Calculated properties

DFT (r2SCAN) predicts that a free-standing [001] nanowire (d = 0.78 nm) of TiSi$_2$ in Cmcm (modeled as a periodic Ti$_4$Si$_8$ cell of 12 atoms) has a fraction of bulk bonds broken in the ideal cut (bond cutoff 3.1 Å) of 31 % and a share of atoms with fewer nearest neighbours than in the bulk (ideal cut) of 92 %.
r2SCAN on HSE06 geometries predicts that a gallium-on-hafnium substitution complexed with an aluminum-on-hafnium substitution in ordered Hf$_{0.5}$Zr$_{0.5}$O$_2$ in Pc (polar orthorhombic phase, alternating Hf/Zr (001) layers, charge state -1, S = 1/2, approximately C1 symmetry) (remark: this charge is never the stable one) has an integrated spin density summed over all Al sites of -0.01 electrons, an integrated spin density summed over all Ga sites of 0.00 electrons, an integrated spin density summed over all Hf sites of 0.00 electrons, an integrated spin density summed over all O sites of 1.02 electrons and an integrated spin density summed over all Zr sites of -0.01 electrons.
RPBE//rev-vdW-DF2 predicts that the reaction Rh(CH2CHCHCH2)Cp(g) + 1/2 CH3OH(g) → Rh(s) + CpH(g) + CH2CHCHCH2(g) + 1/2 HCHO(g) (remark: this method missed its lab check, putting depositions too far uphill) has an electronic energy of reaction of 0.33 eV, a reaction free energy at 200 °C with each gas at 1 bar of -0.62 eV, a reaction free energy at 300 °C with each gas at 1 bar of -0.80 eV and a reaction free energy at 400 °C with each gas at 1 bar of -0.98 eV.
PBE0-D3(BJ) on r2SCAN+rVV10 geometries gives the reaction Ta-N + CH3OH → Ta-OCH3 + H-N of one molecule with one Ta-N bond in amorphous Ta3N5 (at one 1.98 Å bond picked for a low transition state, with the attacked Ta bonded to 5 N, and the leaving N to 3 Ta at angles of 95° and 159° to the bond) (remark: a learned potential made the glass) a calculated E$_g$(Γ) before the molecule arrives of 3.08 eV and a calculated E$_g$ (supercell, Γ, pre-reaction complex) of 2.69 eV.
HISS gives C on Hf's site near the interface of amorphous HfO2 on amorphous SiO2 (0.1 Å into the amorphous SiO2 from interface 2, at a site bonded to 7 O, Fermi level at the VBM of amorphous HfO2, against graphite and hcp Hf) (remark: one site in one model; includes a wider rearrangement of the stack; not converged with the cell's size; a hybrid's energy for a metal is a doubtful reference; not checked against measurements) an E$_{form}$(q = 0) of 8.33 eV, an E$_{form}$(q = -1) of 13.60 eV, an E$_{form}$(q = -2) of 16.92 eV, an E$_{form}$(q = -3) of 22.86 eV and an E$_{form}$(q = -4) of 27.71 eV.
DFT (r2SCAN) gives F on O's site in amorphous In-Ga-Zn oxide (In:Ga:Zn = 5:1:3) (mean over sites) (remark: a learned potential made the glass; not checked against measurements; the sites that gave a value needn't be typical; some of the neutral vacancies are shallow in r2SCAN, and may ionise in a larger cell) a Fermi level, counted upwards from the conduction band minimum, at which the ion takes two electrons and parts into a neutral O vacancy and a distant ion (charge +1) of 1.06 eV.
hybrid DFT (HSE06) predicts that a zirconium-on-aluminum substitution complexed with a zirconium-on-aluminum substitution in AlN (charge -1, spin 1/2, about Cs symmetry, nucleus: N with 3 Al at 1.83 to 1.87 Å and 1 Zr at 2.12 Å, 2.12 Å from the atom with the most spin, mean of 2 alike) has an a$_{iso}$(¹⁴N) of 0.71 MHz, an axial part b of the ¹⁴N hyperfine interaction (A∥ = a$_{iso}$ + 2b) of 1.22 MHz, a ¹⁴N nuclear quadrupole coupling constant of -0.91 MHz, an asymmetry parameter η of 0.11, a net spin within the atom's Voronoi cell of 0.037 electrons and a p-projected spin magnetization within the atom's PAW sphere of 0.010 electrons.
PBEsol on rescaled r2SCAN geometries gives a free-standing 0.74 nm thick (10-11) film of VSi2 in P6222 (16 atomic layers, both faces Si-terminated and cut 0.60 Å above the next Si layer, 300 K, current along [1-210]) (remark: not checked against measurements; functionals differ widely on its moments) a ballistic conductance per unit width at E − E$_F$ = -0.2 eV of 2.91 G₀/nm, a ballistic conductance per unit width at E − E$_F$ = -0.1 eV of 2.81 G₀/nm, a ballistic conductance per unit width at E − E$_F$ = +0.1 eV of 1.90 G₀/nm and a ballistic conductance per unit width at E − E$_F$ = +0.2 eV of 1.51 G₀/nm.
RPBE//rev-vdW-DF2 gives adsorbed SiH$_2$I$_2$ → adsorbed SiH$_2$I + adsorbed I on Co/Si-terminated CoSi(100) bearing 0.6 iPr-dad ligands per nm² (1.56 nm² cell, iPr-dad: 1,4-diisopropyl-1,4-diazabutadiene) (remark: an adsorbed state may be short-lived; it may split as it lands) a forward barrier E$_a$,fwd, referenced to the adsorbed reactant of 0.22 eV.
optB88-vdW//rev-vdW-DF2 gives Si/Ti-terminated Ti$_5$Si$_3$(0001) with an adlayer of N atoms (surface cell area 1.44 nm²) (remark: not checked against measurements; the surface itself rearranges) an average formation energy per adsorbate at a coverage of 8.3 nm⁻², relative to gas-phase N$_2$ of -2.16 eV and an average formation energy per adsorbate at a coverage of 18.8 nm⁻², relative to gas-phase N$_2$ of -1.54 eV.
PBEsol ΔSCF on r2SCAN+rVV10 geometries predicts that a C atom (bonded to 2 H, N and C; one of 4 alike) of intact adsorbed Hf(NEtMe)4 on bare Al(111) (coverage 0.69 per nm²) (remark: not checked against measurements) has a core-level C 1s binding-energy shift (relative to C bonded to 2 H, N and C in gaseous Hf(NEtMe)4, after adding the adsorbate-free surface's work function) of -0.71 eV.
r2SCAN+rVV10//rev-vdW-DF2 gives the reaction Si2H6* → 2 SiH3* on Si-terminated CoSi2(111) precovered with 0.7 iPr-dad per nm² (1.49 nm² cell, iPr-dad: 1,4-diisopropyl-1,4-diazabutadiene) (remark: not checked against measurements) a reaction energy at infinite separation of the adsorbed species of -1.96 eV.
RPBE predicts that ZnSe in F$\bar{4}$3m (tensile axis ∥ [110], all other σ$_{ij}$ = 0) (remark: the same calculation in r2SCAN missed its lab check) has a tensile σ$_{ideal}$ (first true-stress peak) of 7.83 GPa.
HSE06-D3(BJ)//r2SCAN+rVV10 predicts that the etch step (*O)2SiF2 + HF(g) + H2O(g) → (*O)SiF3 + *OH + H2O(g) (HF breaking the Si-O back bond, with H2O as the proton's relay; once the site has reacted with 2 HF) on dehydroxylated α-quartz SiO$_2$(0001) with siloxane bridges (1.44 nm² surface cell) (remark: not checked against measurements) has an energy change on co-adsorbing the two unreacted molecules (negative means bound) of -0.79 eV, a ΔE (separated reactants → separated products) of -0.24 eV, a reaction energy ΔE at the most favourable site found (isolated reactants to isolated products) of -0.50 eV and a reaction energy ΔE$_r$ (free reactants to adsorbed products, desorption excluded) of -0.84 eV.
HSE06+D3(BJ) gives an O vacancy decorated with 2 H atoms in the interfacial region of amorphous SiO$_2$ on monolayer MoS$_2$ (1.8 Å from interface 1 on the amorphous SiO$_2$ side) (remark: one site in one model; one charge is only metastable; the passivant doesn't stay bonded at the defect; this method missed its lab check) a trap energy above the valence band of 1L MoS$_2$, +2/0 transition of -0.97 eV.
DFT-PBEsol predicts that an anatase-based superlattice with TiO$_2$ and SnO$_2$ layers parallel to the (100) plane (2 and 2 cation planes in turn, stress-free, space group Pmna) (remark: not checked against measurements) has a calculated band gap E$_g$ of 3.0 eV.
harmonic transition-state theory on optB88-vdW//rev-vdW-DF2 predicts that adsorbed SiCl$_4$ → adsorbed SiCl$_3$ + adsorbed Cl on Ni/Si-terminated NiSi(111) bearing 0.6 iPr-dad ligands per nm² (1.54 nm² cell, iPr-dad: 1,4-diisopropyl-1,4-diazabutadiene) (remark: the same calculation in rev-vdW-DF2 missed its lab check on clean surfaces' barriers; the saddle is mainly another motion than the bond's breaking; may be too fast, as any rise to the separated fragments isn't counted) has a log10 of the rate constant of the forward reaction in s⁻¹ at 200 °C of 8.4, a log10 of the rate constant of the forward reaction in s⁻¹ at 300 °C of 9.1, a log10 of the rate constant of the forward reaction in s⁻¹ at 400 °C of 9.6 and a base-10 logarithm of the reaction probability per incident gas molecule at 300 °C, if not blocked by the layer of -1.2.
optB88-vdW//rev-vdW-DF2 predicts that the splitting of adsorbed SiH$_2$F$_2$ into adsorbed SiH$_2$F and one fluorine adatom on the silicon-terminated (210) face of HfSi (axis lengths b < c < a) (remark: not checked against measurements) has a reaction energy at infinite separation of the adsorbed species of -0.07 eV.
DFT-PBEsol predicts that diffusion of the pair of substitutional B and a vacancy on Si sites along the Σ11 (113)[1-10] symmetric tilt grain boundary in fluorite NiSi2 (remark: not checked against measurements) has an activation energy for migration along [1$\bar{1}$0] of 1.40 eV and an activation energy for migration along [33$\bar{2}$] of 2.57 eV.
DFT (r2SCAN) gives a Ga atom (bonded to 5 O; 3.56 Å from the defect) at an O vacancy holding one H (charge +1; as H on metal; the missing O was bonded to 2 In and 1 Ga; nearest metals In at 1.9 Å, Ga at 2.0 Å, In at 2.5 Å, In at 3.4 Å and In at 3.4 Å) in amorphous In-Ga-O with In:Ga = 2:1 (remark: not checked against measurements; a learned potential made the glass; without the cell's charged background, about 0.2 eV higher per unit of positive charge; with the core hole its sign may differ) an initial-state Ga 1s core-level binding energy shift relative to the Ga average in the defect-free film of 0.11 eV and an initial-state gallium 1s core-electron binding energy minus that of the same atom without the defect of 0.07 eV.
harmonic transition-state theory on optB88-vdW//rev-vdW-DF2 predicts that the elementary step Ir(PF$_3$)* → PF$_3$* + Ir* on an Si-terminated IrSi(011) slab (lattice setting b < a < c) carrying 16.5 preadsorbed Si per nm² (surface cell area 1.57 nm²) (remark: the same calculation in rev-vdW-DF2 missed its lab check on clean surfaces' barriers; the surface itself rearranges; only an estimate, as no saddle converged) has a common logarithm of the rate constant of the back reaction in s⁻¹ per site, at 300 °C and unit coverages of 7.3.
HSE06 on r2SCAN geometries predicts that an O atom (neighbours Zn at 1.95 Å (which has 4 O), Zn at 1.99 Å (4 O), Zn at 2.06 Å (4 O), In at 2.22 Å (4 O); 2.88 Å from the defect) at an O vacancy with one H 3.9 Å away (charge 0; as H on metal; the missing O was bonded to 1 In and 3 Zn; the metals nearest to the vacant site are In at 1.9 Å, Zn at 1.9 Å, In at 2.4 Å, In at 2.6 Å and Zn at 3.2 Å) in amorphous In-Zn-O with In:Zn = 1:2 (remark: not checked against measurements; a learned potential made the glass; it may ionize in a larger cell; this form is never the stable one in HSE06) has a ¹⁷O Fermi contact term of -50.8 MHz, a principal ¹⁷O hyperfine coupling constant of smallest magnitude of -41.3 MHz, a ¹⁷O hyperfine tensor eigenvalue of second-largest magnitude of -41.3 MHz and a ¹⁷O hyperfine tensor eigenvalue of greatest magnitude of -69.8 MHz.
rev-vdW-DF2 + harmonic transition-state theory predicts that inward migration of atomic fluorine at the (110) surface of copper (F coverage 1.8 nm⁻², inward, lowest-energy surface site → lowest-energy site at 2.15–4.3 Å depth) (remark: not checked against measurements; has an imaginary mode, so a lower structure may lie near; a whole plane shifted sideways, so it may depend on the slab's size; the saddle leads to a state with a displaced host atom) has a base-10 logarithm of the rate constant in s⁻¹ at 200 °C of -21.8, a base-10 logarithm of the rate constant in s⁻¹ at 300 °C of -15.8 and a base-10 logarithm of the rate constant in s⁻¹ at 400 °C of -11.6.
r2SCAN+rVV10 gives a shorted capacitor of wurtzite AlN (0001) between Ru(0001) electrodes (8 cation planes thick, hcp Ru strained to fit the film, abrupt single-domain model, with 1/3 H added for each outermost cation at its top interface, polarized away from the top interface) (remark: not checked against measurements; includes any change in the interface's reconstruction) an energy of H addition to the stoichiometric interface, relative to H$_2$ at 0 K, uncorrected of 0.33 eV per H added.
LAK on r2SCAN geometries gives an O atom (bonded to 1 In and 2 Ga; 3.91 Å from the defect) at interstitial H (charge +1; as a hydroxyl; nearest metals Ga at 2.3 Å, Ga at 2.6 Å, Ga at 2.8 Å, Ga at 2.8 Å and Ga at 2.8 Å) in amorphous In-Ga oxide (In:Ga = 1:5) (remark: such values missed their lab check; a learned potential made the glass) a C_Q(¹⁷O) of 6.52 MHz.
LAK on r2SCAN geometries predicts that niobium-doped P6₃mc ZnO with 1.39% substitution on the zinc sublattice (5.9×10²⁰ dopant atoms/cm³) (periodic array of neutral dopants, undoped r2SCAN lattice, site symmetry m, no SOC) (remark: not checked against measurements; another form is close in energy, and other methods may prefer it) has a mean energy of the third-lowest majority-spin Nb d level in the conduction band above the valence band edge of 2.82 eV, a bottom of the third-lowest majority-spin Nb d level in the conduction band (above the valence band edge) of 2.81 eV, a top of the third-lowest majority-spin Nb d level in the conduction band (above the valence band edge) of 2.88 eV, a filling of the third-lowest majority-spin Nb d level in the conduction band of 1 % and a share on Nb of the third-lowest majority-spin Nb d level in the conduction band of 71 %.
r2SCAN ΔSCF on r2SCAN+rVV10 geometries predicts that a C atom (in C2H5; bonded to 3 H and C; one of 2 alike) of the adsorbed product of the step ZnEt* → Zn* + Et* (earlier: ZnEt2 dissociates at its bond to Et) on clean Ge(100)-p(2×2) with buckled dimers (surface coverage 0.78 nm⁻²) (remark: not checked against measurements; the product may have lower forms) has a C 1s chemical shift with respect to C bonded to 3 H and C in diethylzinc vapor of -0.86 eV, an initial-state part of the C 1s shift (relative to C bonded to 3 H and C in gaseous ZnEt2) of 0.94 eV and a ΔE$_{FS}$(C 1s) relative to C bonded to 3 H and C in gaseous ZnEt2 of -1.80 eV.
r2SCAN with semicore states predicts that a Zn atom (bonded to 4 O at 1.95 to 2.06 Å) in amorphous In-Zn oxide (In:Zn = 1:5) (defect-free, quenched sample 6) (remark: such values missed their lab check; a learned potential made the glass) has a ⁶⁷Zn quadrupole coupling constant (C_Q) of 23.2 MHz.
ωB97M-V//r2SCAN+rVV10 predicts that NF3 adsorbed on bare wurtzite ZnO(10-10) (coverage 0.75 per nm², reacted: split into NF (on O) and 2 × F (on Zn), 2 F-N bonds opened) (remark: not checked against measurements; other products may be lower) has an adsorption energy with surface reaction, referenced to the gas-phase molecule (exothermic negative) of -2.91 eV.
HSE06 ΔSCF on r2SCAN+rVV10 geometries gives a Zr atom (bonded to 4 N, and to As of the surface) of intact adsorbed Zr(NMe2)4 on bare GaAs (110) substrate (surface coverage 0.74 nm⁻²) (remark: its lab check passed, but had no case like this; its calibration, in a metal, may not carry over; less sure, as electrons probably drifted into a level that the hole pulls down; less sure for a transition metal in a compound) a BE(Zr 3d5/2) relative to E$_{vac}$ of the surface prior to adsorption (single-line experimental calibration) of 185.89 eV.
RPBE on rescaled r2SCAN geometries gives an unsupported 1.3-nm-thick nanosheet with (110) faces, made of Al$_3$Sc in Pm$\bar{3}$m (9-atomic-layer slab, Al termination on both surfaces, ordered N overlayer adsorbed on the upper one at a coverage of 4.2 atoms/nm², 300 K, current ∥ [001]) (remark: not checked against measurements) a ballistic conductance per unit width at E − E$_F$ = -0.2 eV of 8.92 G₀/nm, a ballistic conductance per unit width at E − E$_F$ = -0.1 eV of 8.48 G₀/nm, a ballistic conductance per unit width at E − E$_F$ = +0.1 eV of 6.99 G₀/nm and a ballistic conductance per unit width at E − E$_F$ = +0.2 eV of 7.13 G₀/nm.
DFT (r2SCAN) predicts that a Ga atom (neighbours O at 1.83, 1.83 and 1.85 Å; H at 1.62 Å; nearest metal Ga at 2.97 Å; 1.62 Å from the defect) at an O vacancy holding two H (charge 0; as two H on metals; the missing O was bonded to 1 In and 3 Zn; nearest metals Zn at 1.8 Å, In at 1.9 Å, Zn at 2.0 Å, Zn at 3.2 Å and Zn at 3.2 Å) in underdense amorphous InGaZnO$_4$ of density 4.75 g/cm³ (remark: such values missed their lab check; a learned potential made the glass; includes a lasting rearrangement of the glass; the sign means little, as η is near 1) has a ⁷¹Ga NMR quadrupolar coupling parameter C_Q of 5.2 MHz and an electric field gradient asymmetry parameter of 0.99.